We ran HSE12s on trigonal HfZrTi₄N₆ in P3m1 and found that its density of states within about 0.4 eV of the Fermi level is 0.325 states/eV per atom.